Computed values

crystal & functional & trap's binding energy [eV] & log10 of the apparent D in m²/s & log10 of the apparent Sieverts' constant in mol/(m³ Pa^½) & log10 of the permeability in mol/(m s Pa^½) \\
\hline
H in W–1000 ppm Ru at 300 °C & LDA & 0.354 & -8.844 & -5.90 & -14.74 \\